Q: What does PBEsol give for hexagonal yttrium disilicide (+3.6% uniaxial deformation along [1-100])?
A: The lowest optical phonon at the zone centre (negative if imaginary) is 138.8 cm⁻¹.

Task: estimate the PBEsol result for Al2 As1 B2 P3 [P3m1, trigonal].
Answer: lowest optical phonon at the zone centre (negative if imaginary) 57.36 cm⁻¹

Q: What does r2SCAN give for Cs2 F6 Rb1 Sb1 [Fm-3m, cubic]?
A: The lowest optical phonon at the zone centre (negative if imaginary) is -91.36 cm⁻¹, the mean electronic relative permittivity is 2.350, the long-wavelength refractive index (mean over directions) is 1.533 and the birefringence (extraordinary less ordinary index) is 0.000.

Task: estimate the SevenNet-l3i5+D3(BJ) (machine-learned potential) result for Ca1 Cl1 I1 [C2/m, monoclinic].
Answer: lowest optical phonon at the zone centre (negative if imaginary) 37.05 cm⁻¹